bare W(100), one impact of a neutral 25 eV He atom, incident along the normal, on a line that passes 1.18 Å from W at the top and 1.79 Å from W at the top, slab at 0 K, depths below the host's highest atom, negative above it
functional: r2SCAN molecular dynamics
remark: one trajectory, not a mean
shortest projectile–atom distance in the 0.4 fs snapshot: 3.48 Å
shortest projectile–atom distance in the 2.3 fs snapshot: 2.88 Å
shortest projectile–atom distance in the 4.1 fs snapshot: 2.30 Å
shortest projectile–atom distance in the 6 fs snapshot: 1.77 Å
shortest projectile–atom distance in the 8 fs snapshot: 1.37 Å
shortest projectile–atom distance in the 10.3 fs snapshot: 1.36 Å

reconstructed amorphous SiO$_{2}$ with F, one impact of a neutral 50 eV Ar atom, incident at 30° from the normal, on a line that passes 1.24 Å from O 2.6 Å below the top and 1.90 Å from Si 4.0 Å below the top, slab at 0 K, depths below the host's highest atom, negative above it
functional: r2SCAN molecular dynamics
remark: one trajectory, not a mean; a learned potential made the glass
shortest projectile–atom distance in the 0.8 fs snapshot: 3.25 Å
shortest projectile–atom distance in the 5 fs snapshot: 2.83 Å
shortest projectile–atom distance in the 9.2 fs snapshot: 2.52 Å
shortest projectile–atom distance in the 13.4 fs snapshot: 2.36 Å
shortest projectile–atom distance in the 17.6 fs snapshot: 2.38 Å
shortest projectile–atom distance in the 21.9 fs snapshot: 2.25 Å

isolated graphene monolayer, one impact of a neutral 5 eV F atom, incident along the normal, aimed at a point 0.1 Å from the highest C atom, on a line that passes 0.10 Å from C at the top and 1.36 Å from C at the top, slab at 0 K, depths below the host's highest atom, negative above it
functional: r2SCAN molecular dynamics
remark: one trajectory, not a mean
shortest projectile–atom distance in the 1.1 fs snapshot: 2.96 Å
shortest projectile–atom distance in the 8.9 fs snapshot: 2.32 Å
shortest projectile–atom distance in the 16.7 fs snapshot: 1.65 Å
shortest projectile–atom distance in the 24.7 fs snapshot: 1.10 Å
shortest projectile–atom distance in the 32.6 fs snapshot: 1.68 Å
shortest projectile–atom distance in the 53 fs snapshot: 2.94 Å

bare monoclinic HfO2(-111), one impact of a neutral 50 eV Kr atom, incident along the normal, aimed at a point 0.1 Å from the highest Hf atom, on a line that passes 1.69 Å from O at the top and 0.10 Å from Hf 0.9 Å below the top, slab at 0 K, depths below the host's highest atom, negative above it
functional: r2SCAN molecular dynamics
remark: one trajectory, not a mean
shortest projectile–atom distance in the 40.2 fs snapshot: 1.94 Å
shortest projectile–atom distance in the 55.8 fs snapshot: 2.65 Å
shortest projectile–atom distance in the 70.2 fs snapshot: 3.30 Å
shortest projectile–atom distance in the 83.5 fs snapshot: 3.64 Å